* antipolar orthorhombic (Pbca) HfO2 with Ta on 12.5% of the cation sites and charge-compensating vacancies on 3.12% of the cation sites, zero pressure, one Hf27Ta4O64 SQS: LDA (remark: not checked against measurements) E − E_Pca2_1 -19.3 meV per formula unit
* monoclinic hafnium dioxide (space group #14), phosphorus on the oxygen site, at the O site with 3 Hf neighbors (average distance 2.08 Å), spin moment 1 μB in the 0 charge state and 0 μB in the -1 charge state: HSE06 (remark: one charge is never the lowest (negative U); the host also self-traps holes; such barriers missed their lab check, and real ones can be far lower) Marcus barrier for hole capture in charge state -1 1.40 eV
* freestanding (101)-oriented tetragonal Hf0.5Zr0.5O2 (P42/nmc) thin film with a thickness of 8 cation layers, 4 H2O adsorbed on each side of the slab per 45 Å² cell, Hf and Zr on alternating planes, indexed to a 3.6 × 3.6 × 5.2 Å bulk cell: PBEsol on r²SCAN+rVV10 geometries (remark: not checked against measurements) relative energy (references: bulk monoclinic P21/c and free H2O, 0 K) 46.7 meV per cation, bulk energy of the parent phase with respect to monoclinic P21/c bulk 106.6 meV per cation
* oxygen vacancy (V_O) in amorphous indium gallium zinc oxide with In:Ga:Zn = 2:1:3, number of atoms: 162, sample index: 7: HISS + transition-state theory with r²SCAN prefactors (remark: a learned potential made the glass; not checked against measurements) log10 of the defect diffusion coefficient in cm²/s at 100 °C, with the Fermi level at the CBM and trapping at charge 0 -25.7, log10 of the defect diffusion coefficient in cm²/s at 200 °C, with the Fermi level at the CBM and trapping at charge 0 -20.3, log10 of the defect diffusion coefficient in cm²/s at 300 °C, with the Fermi level at the CBM and trapping at charge 0 -16.8, log10 of the defect diffusion coefficient in cm²/s at 400 °C, with the Fermi level at the CBM and trapping at charge 0 -14.3